Calculated properties

Compound  Case  Method  Remark  Result
α-cristobalite SiO2(101) with 4.9 single silanols per nm²  C atom (in CHNiO2; bonded to H, 2 O and Ni) of the adsorbed product of the step O-Ni(C5H5)* + HCOOH → O-Ni(O2CH)* + CpH (earlier: NiCp2 binds at O-H and loses Cp as CpH), coverage 0.61 per nm²  PBEsol ΔSCF on r2SCAN+rVV10 geometries  its lab check passed, but had no case like this; the product may have lower forms; less sure, as electrons probably drifted into a level that the hole pulls down  core-level C 1s binding energy (from the vacuum level of the adsorbate-free surface, calibrated to one measured line) 294.15 eV
clean (10-10)-oriented GaN surface  C atom (bonded to O and W; one of 5 alike) of intact adsorbed W(CO)6, coverage 1.01 per nm²  r2SCAN ΔSCF on r2SCAN+rVV10 geometries  its lab check passed, but had no case like this; at best metastable, as a reacted form is lower; less sure, as electrons probably drifted into a level that the hole pulls down  core-level C 1s binding energy (from the vacuum level of the adsorbate-free surface, calibrated to one measured line) 291.98 eV
surface-hydroxylated m-HfO2(-111) (2.3 OH_t and 2.3 OH_br per nm²)  C atom (bonded to 3 H and Hf, and to Hf of the surface) of intact adsorbed HfCp2Me2, coverage 0.76 per nm²  r2SCAN ΔSCF on r2SCAN+rVV10 geometries  its lab check passed, but had no case like this  core-level C 1s binding energy (from the vacuum level of the adsorbate-free surface, calibrated to one measured line) 288.59 eV
hydroxylated α-Al2O3(0001), with 15.3 bridging OH per nm²  C atom (in a molecule with no bond to the surface; bonded to 3 H and C) of intact adsorbed butanal, coverage 0.73 per nm²  HSE06 ΔSCF on r2SCAN+rVV10 geometries  -  core-level C 1s binding energy (from the vacuum level of the adsorbate-free surface, calibrated to one measured line) 289.83 eV
bare (001) surface of C54-TiSi2  C atom (bonded to O and Mo, and to Ti of the surface) of intact adsorbed Mo(CO)6, coverage 0.64 per nm²  r2SCAN ΔSCF on r2SCAN+rVV10 geometries  its lab check passed, but had no case like this; the thin slab distorts; the surface is metastable, as it has a lower form; at best metastable, as a reacted form is lower  core-level C 1s binding energy (from the Fermi level, calibrated to one measured line) 285.56 eV
hydrogen-passivated Ge(100)-2×1 surface with a single H on every dimer atom  C atom (in C5H5Mg; bonded to H, 2 C and Mg; one of 5 alike) of the adsorbed product of the step Ge-H* + MgCp2 → Ge-Mg(C5H5)* + CpH, coverage 0.78 per nm²  r2SCAN ΔSCF on r2SCAN+rVV10 geometries  its lab check passed, but had no case like this; the product may have lower forms  core-level C 1s binding energy (from the vacuum level of the adsorbate-free surface, calibrated to one measured line) 289.51 eV
bare θ-TaN(0001), ending in Ta  C atom (in C3H7O; bonded to 3 H and C; one of 2 alike) of reacted iPrOH (split into C3H7O (on Ta) and H (on Ta)), coverage 1.12 per nm²  r2SCAN ΔSCF on r2SCAN+rVV10 geometries  its lab check passed, but had no case like this; the surface is metastable, as it has a lower form; other products may be lower  core-level C 1s binding energy (from the Fermi level, calibrated to one measured line) 284.80 eV
clean Mo(110)  C atom (bonded to 3 H and O; one of 3 alike) of intact adsorbed SiPh(OMe)3, coverage 0.65 per nm²  r2SCAN ΔSCF on r2SCAN+rVV10 geometries  its lab check passed, but had no case like this  core-level C 1s binding energy (from the Fermi level, calibrated to one measured line) 286.73 eV